Sr2Pd3Ag (R-3m, no. 166) was studied in DFT (r2SCAN), where its ⟨V_Bader⟩(Sr) equals 18.4 Å³, its ⟨V_Bader⟩(Pd) equals 22.7 Å³ and its ⟨V_Bader⟩(Ag) equals 21.1 Å³. Ba4MgAu (P-1) was studied in DFT (r2SCAN), where its ⟨V_Bader⟩(Ba) equals 42.5 Å³, its ⟨V_Bader⟩(Mg) equals 65.8 Å³ and its ⟨V_Bader⟩(Au) equals 43.3 Å³. C8H12FeN2O4S (Pmc21, no. 26) was studied in r²SCAN+rVV10, where its ⟨V_Bader⟩(N) equals 12.1 Å³, its ⟨V_Bader⟩(H) equals 5.8 Å³, its ⟨V_Bader⟩(Fe) equals 10.0 Å³, its ⟨V_Bader⟩(C) equals 10.4 Å³, its ⟨V_Bader⟩(O) equals 15.0 Å³ and its ⟨V_Bader⟩(S) equals 3.5 Å³. Within DFT (r2SCAN), ScRhGa2 (Cmcm, no. 63) is found to have a ⟨V_Bader⟩(Sc) of 11.4 Å³, a ⟨V_Bader⟩(Rh) of 21.4 Å³ and a ⟨V_Bader⟩(Ga) of 16.6 Å³. Zr2Bi (C2/m, no. 12) was studied in DFT (r2SCAN), where its ⟨V_Bader⟩(Zr) equals 20.6 Å³ and its ⟨V_Bader⟩(Bi) equals 31.9 Å³. Ba3Ga2As4 (C2/c, no. 15) was studied in r²SCAN+rVV10, where its ⟨V_Bader⟩(Ba) equals 29.0 Å³, its ⟨V_Bader⟩(Ga) equals 17.1 Å³ and its ⟨V_Bader⟩(As) equals 36.7 Å³. Within DFT (r2SCAN), Sr2Ni5Cu5 (Pmmm, no. 47) is found to have a ⟨V_Bader⟩(Sr) of 16.6 Å³, a ⟨V_Bader⟩(Ni) of 14.8 Å³ and a ⟨V_Bader⟩(Cu) of 13.8 Å³. Within DFT (r2SCAN), Ni4PdAlAs (P4/mmm, no. 123) is found to have a ⟨V_Bader⟩(Ni) of 12.4 Å³, a ⟨V_Bader⟩(Pd) of 17.5 Å³, a ⟨V_Bader⟩(Al) of 6.0 Å³ and a ⟨V_Bader⟩(As) of 14.7 Å³. Mn2PdPt9 (P4/mmm, no. 123) was studied in DFT (r2SCAN), where its ⟨V_Bader⟩(Mn) equals 9.5 Å³, its ⟨V_Bader⟩(Pd) equals 13.6 Å³ and its ⟨V_Bader⟩(Pt) equals 16.4 Å³. EuAuIn2 (Cmcm, no. 63) was studied in DFT (r2SCAN), where its ⟨V_Bader⟩(Eu) equals 21.2 Å³, its ⟨V_Bader⟩(Au) equals 27.6 Å³ and its ⟨V_Bader⟩(In) equals 24.6 Å³. Na2S (P63/mmc, no. 194) was studied in DFT (r2SCAN), where its ⟨V_Bader⟩(Na) equals 9.7 Å³ and its ⟨V_Bader⟩(S) equals 40.9 Å³. Within DFT (r2SCAN), CaScPt2Zn (I-4m2) is found to have a ⟨V_Bader⟩(Ca) of 14.0 Å³, a ⟨V_Bader⟩(Sc) of 11.1 Å³, a ⟨V_Bader⟩(Pt) of 29.7 Å³ and a ⟨V_Bader⟩(Zn) of 16.3 Å³.